Computed values

DFT-PBEsol predicts that a neutral V(Bi) center (site 1 of 2) in Sr8ZnBi5 (I-4) (vs. pure elements, 28 atoms/cell) has a defect formation enthalpy ΔHf of 2.33 eV.

DFT-HSE06 predicts that a neutral V(Li) center (site 3 of 3) in Li3LaAt6 (C2) (vs. pure elements, 30 atoms/cell) (remark: doubtful: it includes the strain energy of another functional's geometry) has a defect formation enthalpy ΔHf of 3.32 eV.

DFT (LDA) gives a neutral S vacancy in AgAsS (Pnma) (48-atom cell, from the pure elements) (remark: doubtful: it includes the strain energy of another functional's geometry) a defect formation enthalpy ΔHf of 1.59 eV.

r2SCAN+D3(BJ) predicts that a neutral In(Ga) center (site 1 of 2) in InGa2AlP4 (I-4) (vs. pure elements, 40 atoms/cell) has a defect formation enthalpy ΔHf of 0.50 eV.

r2SCAN+D3(BJ) predicts that a neutral S-on-Se antisite (site 1 of 3) in TaW3S5Se3 (Cm) (24-atom cell, from the pure elements) has a defect formation enthalpy ΔHf of -0.52 eV.

DFT-PBEsol predicts that a neutral V(Pb) center (next to 1 S) in Pb4SSeTe2 (Pm) (vs. pure elements, 32 atoms/cell) (remark: doubtful) has a defect formation enthalpy ΔHf of 1.43 eV.

DFT-PBEsol predicts that a neutral Cu vacancy in Ti2Rh3Cu (P-3m1) (36-atom cell, from the pure elements) has a defect formation enthalpy ΔHf of 1.29 eV.

MACE-MPA-0 (machine-learned potential) predicts that a neutral In(i) center in In2GaAl3P6 (Pm) (vs. pure elements, 24 atoms/cell) has a defect formation enthalpy ΔHf of 2.98 eV.

DFT-PBEsol predicts that a neutral Co(S) center in Ti3CoS6 (R-3) (vs. pure elements, 30 atoms/cell) has a defect formation enthalpy ΔHf of 3.78 eV.

DFT (LDA) predicts that a neutral Zn(i) center in CsCdZn3As3 (Pmm2) (vs. pure elements, 32 atoms/cell) (remark: doubtful: it includes the strain energy of another functional's geometry) has a defect formation enthalpy ΔHf of 1.32 eV.

DFT-HSE06 gives a neutral Ta(i) center in HfTa3C2 (P63/mmc) (vs. pure elements, 48 atoms/cell) (remark: doubtful: it includes the strain energy of another functional's geometry) a defect formation enthalpy ΔHf of 6.93 eV.

DFT-PBEsol predicts that a neutral H(i) center in V6IrAl (Pm-3) (vs. pure elements, 32 atoms/cell) has a defect formation enthalpy ΔHf of -0.19 eV.